Computed values

| Compound | Functional | RPBE adsorption energy of O [eV] |
|---|---|---|
| zeta-phase C₃Ta₄ (101̄7) | RPBE | -2.47 |